Simulation summary

Calculations on CeThN2Se [P3m1] (temperature: 300) with Boltzmann equation in PET-OMat, on a structure that the potential relaxed and DFT didn't yield a share of the lattice thermal conductivity that is tunnelling between modes at 300 K by the Boltzmann equation in a learned potential of 1 %, a share of the heat-carrying phonons' scattering that is by four-phonon collisions at 300 K by the Boltzmann equation in a learned potential of 5 % and a free path beyond which half of the heat is carried at 300 K by the Boltzmann equation in a learned potential of 44.3 nm.